DFT results

CoNi₃Ge₂Si₂ (space group Pm) was studied in MACE-MPA-0 (machine-learned potential), where its lowest zone-center optical phonon frequency (negative if imaginary) equals 122.8 cm⁻¹.
Within PET-OMat-S (machine-learned potential), ZnY₂GeN₄ (space group I4̄2m) is found to have a polycrystalline shear modulus in the Voigt-Reuss-Hill approximation of 29.51 GPa, an isotropic Young's modulus in the Voigt–Reuss–Hill (VRH) scheme of 81.40 GPa, a c11 of 152.5 GPa, a c12 of 91.41 GPa, a c13 of 98.17 GPa and a c33 of 131.8 GPa.
sulfur (S) (space group P1̄) (under an applied pressure of 1.5 GPa) was studied in rev-vdW-DF2, where its mh* (harmonic average over directions) equals 2.482 m_e.
C₅H₄N₂O₂ (space group P2₁/m) was studied in HSE06+D3(BJ) (remark: without LO-TO splitting), where its top zone-centre optical mode equals 3261 cm⁻¹.
Ba₂ULi₂S₅ (space group C2/m) was studied in DFT-PBEsol, where its lowest zone-center optical phonon frequency (negative if imaginary) equals 56.03 cm⁻¹.
SrPbBi₂ (space group P4/mmm) was studied in DFT (LDA), where its average DOS within approximately ±0.2 eV of the Fermi level equals 0.580 states/eV per atom and its mean Fermi velocity ⟨vF⟩ equals 6.962 10⁵ m/s.
TeP₂ (space group P3̄m1) (under an applied pressure of 1 GPa) was studied in TASK, where its average DOS within approximately ±0.2 eV of the Fermi level equals 0.151 states/eV per atom.
Within rVV10, Sn₂MoSe₂Te₄ (space group P3m1) is found to have a formation energy per atom of -0.02 eV/atom.
TiO₃ (space group Cmcm) was studied in B1WC, where its computed bandgap equals 3.80 eV.
Within HISS, Sr₂Ni₂SnSi₃ (space group Cm) (under uniaxial strain of +1.5% in the [100] direction) is found to have an average DOS within approximately ±0.4 eV of the Fermi level of 0.295 states/eV per atom, an energy difference ΔE with respect to the unstrained lattice of 1.569 meV per atom and a uniaxial stress (+ tensile, − compressive) of 1.707 GPa.
Within r2SCAN+D3(BJ), C₁₄H₁₄N₄O₆ (space group P1̄) (under uniaxial strain of -1.5% in the [100] direction) is found to have a mean transverse normal strain of 0.374 %.
Within DFT-HSE06, Pb₂Cd₆Se₄Te₃S (space group Fmm2) is found to have an a of 8.979 Å, a lattice constant b of 9.062 Å, a c lattice constant of 26.20 Å, a ρ_calc of 5.671 g/cm3 and a mean distance to the closest neighbouring atom of 2.717 Å.
Mg₃Zr₂TaZn₃Sn₃ (space group P1̄) (P1̄ ordered phase, 56% dissimilar pairs) was studied in DFT-HSE06, where its average DOS within approximately ±0.4 eV of the Fermi level equals 0.355 states/eV per atom.
Ti₂Re₂S₇Te (space group Pm) (using the W₂Re₂S₇Te cell parameters) was studied in HISS, where its computed bandgap equals 0.00 eV.
Mo4CrSi3 (space group I4/mcm) (-1% biaxial strain in the (100) plane) was studied in DFT-r2SCAN, where its c lattice constant equals 4.725 Å, its ρ_calc equals 7.986 g/cm3, its mean distance to the closest neighbouring atom equals 2.476 Å, its shortest Cr–neighbor distance in the first coordination shell equals 2.362 Å, its maximum first-shell bond length around chromium equals 2.458 Å and its strain component in the direction normal to (100) equals 0.804 %.
Within vdW-DF3-opt1, Ti5NbRu6 (space group Immm) is found to have an average DOS within approximately ±0.4 eV of the Fermi level of 0.508 states/eV per atom.
Al₄B₃P₇ (space group Imm2) was studied in r2SCAN+rVV10, where its mh* (harmonic average over directions) equals 0.318 m_e.
Mo₃Co₃Cu (space group R3m) (under an applied pressure of 16 GPa) was studied in DFT-PBEsol, where its net magnetization equals 0.23 Bohr magnetons per atom.
Cu₂BiScSe₄ (space group I4̄2m) was studied in vdW-DF3-opt2, where its formation energy per atom equals -0.53 eV/atom.
Fe2Rh5Si (space group Pbam) was studied in DFT-HSE06, where its mean atomic volume equals 13.3 Å³/atom.
Within DFT-r2SCAN, Zn₂InAl₃O₈ (space group Cm) is found to have a mean atomic volume of 10.4 Å³/atom.
Within B3PW91, 4H-zinc sulfide (under uniaxial strain of -1% in the [11̄00] direction) is found to have a computed smallest valence-to-conduction band gap at the same k-point of 3.536 eV. Measurements on unstrained ZnS (4H, P63mc) find a band gap of 3.85 eV.
Within DFT-HSE06, RbMg₄PAs₂ (space group P4/mmm) (remark: without LO-TO splitting) is found to have a top zone-centre optical mode of 328 cm⁻¹.
C20H19NO4 (space group P-1) (-3.6% biaxial strain in the (010) plane, other dimensions held) was studied in optB86b-vdW, where its computed smallest valence-to-conduction band gap at the same k-point equals 1.917 eV.